Computed values

* Ga2O3 with an amorphous structure, O atom (bonded to 2 Ga; to 3 Ga without the defect; 3.30 Å from the defect) at interstitial H (charge -1; as a hydroxyl; nearest metals Ga at 2.2 Å, Ga at 2.7 Å, Ga at 3.0 Å, Ga at 3.2 Å and Ga at 3.3 Å): HSE06 on r2SCAN geometries (remark: such values missed their lab check; a learned potential made the glass; metals trap two of the electrons, and in HSE06 such forms are almost never as stable as charge +1; includes a lasting rearrangement of the glass) oxygen-17 quadrupolar coupling C_Q 6.60 MHz
* gaseous Ru(C6H6)(chd)⁻, doublet, anion of: (benzene)(1,3-cyclohexadiene)ruthenium: ωB97X-D3(BJ) (remark: more diffuse functions might bind the anion more; the ion is at best metastable) ZPE correction 6.094 eV
* clean Mo(110), reaction Mo(CO)6 → Mo(CO)5* + CO* at a full inhibitor layer of 1-octanethiol (bound by OctSH → C8H17S* + ½ H2; 5.9 per nm²), less one molecule per cell,, 1.54 nm² periodic slab model: r2SCAN+rVV10 (remark: not checked against measurements; the reference layer relaxed to a lower form; the top may be a constrained point on the way into the layer) apparent barrier (transition state vs. separated reactants) 3.52 eV, shift of the transition-state energy by the inhibitor, inhibited less uninhibited surface, each at its best site 8.83 eV
* single-silanol-terminated (101) surface of α-cristobalite SiO2 with a hydroxyl density of 4.9 nm⁻², etch step (*O)2(*S)SiF + HF(g) + HF(g) → (*O)2SiF2 + *SH + HF(g) (HF breaking the Si-S back bond, with a second HF as the proton's relay; S in place of one of the site's O neighbours), lateral cell size: 1.63 nm²: HSE06-D3(BJ)//r2SCAN+rVV10 with a CCSD(T) cluster correction (remark: r2SCAN+rVV10 missed its lab check on barriers) reaction barrier measured from the adsorbed initial state 1.73 eV, E(TS) − E(separated reactants) 0.70 eV, backward barrier from the surface-bound products 1.01 eV